[PBEsol on r2SCAN+rVV10 geometries] perovskite-phase SrTiO3 with Ca occupying 6 of the Sr sites and Hf occupying 6 of the Ti sites in 8 formula units, one SQS supercell relaxed to zero stress, P1 symmetry, pseudocubic a ≤ b ≤ c (remark: not checked against measurements): a-axis Born effective charge averaged over the Hf atoms = 5.81 e, ⟨Z*bb⟩ of Hf = 5.87 e, mean Born effective charge Z*cc of Hf = 5.64 e, a-axis Born effective charge averaged over the Ti atoms = 5.86 e, ⟨Z*bb⟩ of Ti = 5.85 e, mean Born effective charge Z*cc of Ti = 5.59 e
[r2SCAN+rVV10] amorphous Ta2O5, reaction Ta-O + CH3OH → Ta-OCH3 + H-O of one molecule with one Ta-O bond, at one 1.97 Å bond picked for a low transition state and for a low product, with the attacked Ta bonded to 6 O, and the leaving O to 2 Ta at an angle of 171° to the bond (remark: a learned potential made the glass; other bonds change too): zero-point contribution to the precursor-state energy (referenced to the gas-phase molecule and pristine glass) = 0.14 eV
[RPBE] Zr diffusion along the (11-21)[1-100] symmetric tilt grain boundary in hcp Ru (remark: the same calculation in r2SCAN missed its lab check): ΔE for moving the solute from its most stable bulk Ru site to the segregation site (negative = downhill) = -0.50 eV
[DFT-r2SCAN] monoclinic zirconia, vacancy–niobium complex (VO–NbZr), net charge +1, at the O lattice position having 3 Zr atoms 2.05 to 2.16 Å away (remark: the vacancy's electrons may be shared out unevenly): O Bader charge averaged over 3 atoms located 3.1 Å from the center of the defect = -1.32 e, O Bader charge (one atom, 3.3 Å from the defect center) = -1.36 e, O Bader charge averaged over 3 atoms located 3.6 Å from the center of the defect = -1.33 e, O Bader charge (one atom, 3.9 Å from the defect center) = -1.36 e, Zr Bader charge (one atom, 4.0 Å from the defect center) = 2.66 e, O Bader charge (one atom, 4.1 Å from the defect center) = -1.35 e
[rev-vdW-DF2//r2SCAN+rVV10] hydroxylated (001) surface of anatase TiO2, bearing 4.7 terminal OH groups per square nanometre, reaction O-H* + Sn(NMe2)4 → O-Sn(NMe2)3* + HNMe2 (first ligand exchange), periodic surface cell, 1.28 nm² (remark: r2SCAN+rVV10 missed its lab check on barriers; a barrierless path may exist; a higher saddle may lie on the way; the saddle covers only a later part of the step): forward barrier from the beginning of the reaction path = 0.10 eV, ΔETS with reactants at infinite separation as reference = -1.48 eV
[DFT-r2SCAN] PZT 50/50 (R3m, No. 160), platinum incorporated on the zirconium sublattice (PtZr): Bader charge on Pt for defect charge state q = +3 = 1.96 e, Bader charge on Pt for defect charge state q = +2 = 1.88 e, Bader charge on Pt for defect charge state q = 0 = 1.62 e, Bader charge on Pt for defect charge state q = -4 = 0.08 e
[r2SCAN-D4/SMD//B3LYP-D4] aqueous HO2⁻ oxidizing the Si-Si bond of the silicon model cluster SiF3-SiF3, microsolvated by 3 additional H2O, c(etchant) = 1 mol/L, oxidation in multiple steps (remark: this method missed its lab check): effective activation Gibbs energy at 25 °C (maximum rise above the lowest preceding minimum, reactants included) = 20.1 kJ mol⁻¹, log10 of the Eyring rate constant per bond (s⁻¹) at 25 °C and 1 M etchant = 9.3
[PBEsol ΔSCF on r2SCAN+rVV10 geometries] aminated monoclinic HfO2(001), with 3.8 bridging NH2 and 3.8 bridging OH per nm², surface Hf atom (bonded to 5 O and N, and to O of the adsorbate; 1.1 Å below the adsorbate-free surface's top heavy atom) beside intact adsorbed O3, coverage 0.95 per nm² (remark: its lab check passed, but had no case like this; the surface is metastable, as it has a lower form; its calibration, in a metal, may not carry over; at best metastable, as a reacted form is lower; a bond of the surface opens; less sure for a transition metal in a compound): Hf 4f7/2 binding energy (referenced to the vacuum level of the adsorbate-free surface, calibrated to one measured line) = 20.18 eV
[DFT-r2SCAN] zirconium-doped Zn2SnO4 (P4122) with Zr substituting on 3.12% of Zn sites (7.7×10²⁰ cm⁻³), periodic dopant array (neutral), site among 6 O, lattice not relaxed for doping (undoped r2SCAN), site symmetry 2 (remark: the same calculation in HSE06 missed its lab check; another form is close in energy, and other methods may prefer it): SOC-induced change in the optical effective mass (undoped host, rigid-band approximation, same electron concentration) = 0.0 %
[HSE06-D3(BJ)//r2SCAN+rVV10 with a ωB97M-V cluster correction] β-Si3N4(0001) with NH2 and NH coverages of 6.0 and 6.0 nm⁻², etch step (*N)2(*NH)SiH + HF(g) + H2O(g) → (*N)2SiHF···*NH2 + H2O(g) (HF adding across the Si-N back bond (to *NH), with H2O as the proton's relay), supercell cross-section 1.50 nm² (remark: not checked against measurements): co-adsorption energy of the two reactant molecules (negative if bound) = -1.32 eV
[LAK on r2SCAN geometries] amorphous In-Ga mixed oxide with a molar In-to-Ga ratio of 1:5, In atom (bonded to 6 O; to 5 O without the defect; 3.66 Å from the defect) at an O vacancy (charge +2; the missing O was bonded to 3 Ga; nearest metals Ga at 1.8 Å, Ga at 1.9 Å, Ga at 3.3 Å, Ga at 3.5 Å and Ga at 3.6 Å) (remark: such values missed their lab check, which had only other elements; a learned potential made the glass; includes a lasting rearrangement of the glass): ¹¹⁵In quadrupole coupling C_Q (eQV_zz/h) = 159 MHz
[optB86b-vdW on r2SCAN geometries] Ni2Al3 (P-3m1), Li on Al's site, the lowest of the inequivalent sites (remark: not checked against measurements): solution energy of Li relative to bulk Li and bulk Al = 1.29 eV
[RPBE//rev-vdW-DF2] the reaction Al(CH3)3* → Al(CH3)2* + CH3* on Al-terminated RuAl(100) precovered with 1.9 dmbd per nm², 1.61 nm² cell, dmbd: 2,3-dimethylbutadiene (remark: this method puts whole depositions too far uphill; the program warned about an electronic state): ΔE of reaction with adsorbates at infinite separation = 0.03 eV
[DFT-r2SCAN] amorphous In-Ga oxide (In:Ga = 1:1), O atom (bonded to 1 In and 2 Ga; 3.70 Å from the defect) at an O vacancy (charge 0; the missing O was bonded to 3 In and 1 Ga; nearest metals In at 1.7 Å, Ga at 1.8 Å, In at 2.2 Å, In at 2.6 Å and Ga at 3.0 Å) (remark: not checked against measurements; a learned potential made the glass; with the core hole its sign may differ): initial-state O 1s core-level binding energy shift relative to the O average in the defect-free film = 0.01 eV, ΔEB(O 1s, initial state) with respect to the same site in the defect-free cell = 0.01 eV
[LAK on r2SCAN geometries] amorphous In-Zn mixed oxide with a molar In-to-Zn ratio of 1:5, O atom (bonded to 1 In and 3 Zn at 1.95 to 2.26 Å), quenched structure 6, no defects (remark: such values missed their lab check; a learned potential made the glass): C_Q(¹⁷O) = -1.63 MHz
[r2SCAN+rVV10] bare Cu(111), reaction O2 → O* + O* (dissociative adsorption), 0.88 nm² cell: Bader charge of the reacting Cu atom at the transition state = 0.32 e
[DFT-r2SCAN] alpha-alumina (R-3c, No. 167), niobium incorporated on the aluminum sublattice (NbAl), total magnetic moment 1 μB for q = +1 and 2 μB for q = 0 (remark: such values missed their lab check): relaxation energy in charge state +1, from the equilibrium geometry of charge state 0 = 1.13 eV, Huang–Rhys factor in charge state +1, starting from the geometry of charge state 0 = 14, effective mode energy in charge state +1, one-dimensional +1/0 configuration coordinate = 69 meV, relaxation energy in charge state 0, from the equilibrium geometry of charge state +1 = 1.17 eV, Huang–Rhys factor in charge state 0, starting from the geometry of charge state +1 = 15, effective mode energy in charge state 0, one-dimensional +1/0 configuration coordinate = 68 meV
[RPBE on r2SCAN geometries] Na_i in amorphous Ru50Zr50, inserted into the largest voids, then relaxed, average over sites (remark: not checked against measurements; a learned potential made the glass): solution energy with respect to elemental bulk Na = 1.94 eV, solution energy at the easiest hop's saddle against bulk Na = 3.32 eV
[HISS] O_i point defect near the interface of a-HfO2 on a-In2O3, 2.4 Å deep in amorphous HfO2 measured from interface 1, +2 state with 1 Hf and 2 O neighbours, -2 state with 2 Hf and 2 In neighbours (remark: one site in one model; a metastable level in HSE06; the defect moves or rebonds away from this site; the same calculation in HSE06 missed its lab check): ε(0/-1) − E_VBM, a-In2O3 = 2.64 eV, ε(-1/-2) − E_VBM, a-In2O3 = 1.34 eV
[LC-ωPBE-D3(BJ)/SMD//B3LYP-D4] aqueous reaction ZrF3-NH2 + F⁻ (Zr–N cleavage, cluster model of an oxidized Zr nitride surface), 3 additional explicit H₂O, etchant at 1 mol L⁻¹, path starting with binding of the new group at the metal center (remark: this method missed its lab check; the metal has fewer neighbors than in many solids, so may react far more easily than its film; the metal may hold too few waters; ωB97M-V's barriers on metals are below measured ones): effective activation Gibbs energy at 25 °C (maximum rise above the lowest preceding minimum, reactants included) = 53.8 kJ mol⁻¹, log10 of the Eyring rate constant per bond (s⁻¹) at 25 °C and 1 M etchant = 3.4
[DFT-r2SCAN] fluorine-doped Zn2SnO4 (P4122) with F substituting on 1.56% of O sites (7.7×10²⁰ cm⁻³), periodic array of neutral dopants, site beside 3 Zn and 1 Sn, at the undoped r2SCAN lattice, site symmetry 1 (remark: not checked against measurements; another form is close in energy, and other methods may prefer it): c-axis lattice strain upon cell relaxation = 0.239 %, stress-free strain perpendicular to c = 0.172 %, solute lattice expansion coefficient (linear strain per solute number density) = 2.52 Å3, computed strain-induced band-gap shift (dopant lattice strain only) = -0.026 eV
[r2SCAN+rVV10] isolated Si adatom on an unsupported InSe monolayer (remark: the same atoms are lower as another defect; not checked against measurements): formation energy when neutral (from diamond-structure Si) = 3.36 eV
[rev-vdW-DF2] reaction 1/2 [ScBr3]2(g) + 7/2 Si2Cl6(g) → ScSi(s) + 3 SiBrCl3(g) + 3 SiCl4(g) (remark: this method missed its lab check, putting depositions too far uphill): reaction energy (electronic) = 1.22 eV, ΔrG at 200 °C, pi = 1 bar for every gas = 0.06 eV, ΔrG at 300 °C, pi = 1 bar for every gas = -0.15 eV, ΔrG at 400 °C, pi = 1 bar for every gas = -0.36 eV
[LAK on r2SCAN geometries] amorphous In-Zn oxide (In:Zn = 2:1), O atom (bonded to 4 In at 2.10 to 2.19 Å), defect-free, quenched sample 7 (remark: such values missed their lab check; a learned potential made the glass): C_Q(¹⁷O) = 1.48 MHz